First-principles data

Formula	Space group	Case	Theory	Remark	Result
nickel monosilicide	No. 62	chromium interstitial defect	RPBE on r2SCAN geometries	not checked against measurements; it pushes an atom of Ni off its site	solution energy (against bulk Cr) 1.70 eV
rhodium silicide	No. 62	germanium replacing silicon	optB86b-vdW on r2SCAN geometries	not checked against measurements	solution energy (against bulk Ge and bulk Si) 0.57 eV